r2SCAN meta-GGA predicts that RhPTe [Pbca] has a rms displacement at 298 K (Rh, a) of 0.056 Å, a rms displacement at 298 K (Rh, b) of 0.057 Å, a rms displacement at 298 K (Rh, c) of 0.058 Å, a rms displacement at 298 K (P, a) of 0.063 Å, a rms displacement at 298 K (P, b) of 0.064 Å and a rms displacement at 298 K (P, c) of 0.064 Å.
r2SCAN meta-GGA gives Ca3B2N4 [Pnnm] a rms displacement at 298 K (N, a) of 0.100 Å, a rms displacement at 298 K (N, b) of 0.100 Å and a rms displacement at 298 K (N, c) of 0.101 Å.
r2SCAN meta-GGA gives CaRuO4 [Pbcn] a rms displacement at 298 K (O, a) of 0.112 Å, a rms displacement at 298 K (O, b) of 0.110 Å and a rms displacement at 298 K (O, c) of 0.111 Å.
r2SCAN+rVV10 predicts that Cs2PdAs2 [Cmcm] has a rms displacement at 298 K (Cs, a) of 0.160 Å, a rms displacement at 298 K (Cs, b) of 0.173 Å, a rms displacement at 298 K (Cs, c) of 0.163 Å, a rms displacement at 298 K (Pd, a) of 0.154 Å, a rms displacement at 298 K (Pd, b) of 0.129 Å and a rms displacement at 298 K (Pd, c) of 0.121 Å.
r2SCAN meta-GGA gives Cs2LiVO4 [Cmc21] a rms displacement at 298 K (V, a) of 0.094 Å, a rms displacement at 298 K (V, b) of 0.122 Å, a rms displacement at 298 K (V, c) of 0.109 Å, a rms displacement at 298 K (O, a) of 0.130 Å, a rms displacement at 298 K (O, b) of 0.158 Å and a rms displacement at 298 K (O, c) of 0.137 Å.
r2SCAN meta-GGA gives CoMn2Ti2S8 [C2/m] a rms displacement at 298 K (Co, a) of 0.100 Å, a rms displacement at 298 K (Co, b) of 0.089 Å, a rms displacement at 298 K (Co, c) of 0.097 Å, a rms displacement at 298 K (Mn, a) of 0.096 Å, a rms displacement at 298 K (Mn, b) of 0.080 Å and a rms displacement at 298 K (Mn, c) of 0.088 Å.
r2SCAN+rVV10 gives BaInAlTe4 [P4/nbm] a rms displacement at 298 K (Ba, c) of 0.160 Å, a rms displacement at 298 K (Ba, perpendicular to c) of 0.122 Å, a rms displacement at 298 K (In, c) of 0.098 Å, a rms displacement at 298 K (In, perpendicular to c) of 0.142 Å, a rms displacement at 298 K (Al, c) of 0.109 Å and a rms displacement at 298 K (Al, perpendicular to c) of 0.129 Å.
r2SCAN+rVV10 gives BaCa2SbP [P4mm] a rms displacement at 298 K (Ba, c) of 0.125 Å, a rms displacement at 298 K (Ba, perpendicular to c) of 0.158 Å, a rms displacement at 298 K (Ca, c) of 0.160 Å, a rms displacement at 298 K (Ca, perpendicular to c) of 0.110 Å, a rms displacement at 298 K (Sb, c) of 0.146 Å and a rms displacement at 298 K (Sb, perpendicular to c) of 0.116 Å.
r2SCAN meta-GGA predicts that Ag6PtF12 [R-3] has a rms displacement at 298 K (Ag, c) of 0.134 Å, a rms displacement at 298 K (Ag, perpendicular to c) of 0.143 Å, a rms displacement at 298 K (Pt, c) of 0.106 Å, a rms displacement at 298 K (Pt, perpendicular to c) of 0.115 Å, a rms displacement at 298 K (F, c) of 0.170 Å and a rms displacement at 298 K (F, perpendicular to c) of 0.171 Å.
r2SCAN+rVV10 gives K2NaBP2 [C2/m] a rms displacement at 298 K (K, a) of 0.188 Å, a rms displacement at 298 K (K, b) of 0.152 Å, a rms displacement at 298 K (K, c) of 0.160 Å, a rms displacement at 298 K (Na, a) of 0.166 Å, a rms displacement at 298 K (Na, b) of 0.161 Å and a rms displacement at 298 K (Na, c) of 0.171 Å.
r2SCAN meta-GGA predicts that LaPdIn2 [Cmcm] has a rms displacement at 298 K (La, a) of 0.097 Å, a rms displacement at 298 K (La, b) of 0.104 Å, a rms displacement at 298 K (La, c) of 0.104 Å, a rms displacement at 298 K (Pd, a) of 0.098 Å, a rms displacement at 298 K (Pd, b) of 0.109 Å and a rms displacement at 298 K (Pd, c) of 0.103 Å.
r2SCAN+rVV10 predicts that ordered Hg0.5Zn0.5Te [Pna21] has a rms displacement at 298 K (Hg, a) of 0.178 Å, a rms displacement at 298 K (Hg, b) of 0.176 Å, a rms displacement at 298 K (Hg, c) of 0.173 Å, a rms displacement at 298 K (Zn, a) of 0.140 Å, a rms displacement at 298 K (Zn, b) of 0.140 Å and a rms displacement at 298 K (Zn, c) of 0.138 Å.